We ran PET-OMAD-S (machine-learned potential) on rhombohedral strontium gallium antimonide (SrGaSb) [R3] and found that its elastic stiffness coefficient c11 is 16.42 GPa, its elastic stiffness coefficient c12 is 66.05 GPa, its elastic stiffness coefficient c13 is 26.97 GPa, its elastic stiffness coefficient c33 is 65.03 GPa and its elastic stiffness coefficient c44 is -3.40 GPa.